Simulation summary

1. WIrCuAl3 (P2/m): PBEsol mean distance from the W site to its 10 nearest neighbours 2.616 Å